Computed values

At the r2SCAN level, the V3Si/Ge(001) metal-semiconductor junction shows an interface energy of 0.84 J/m².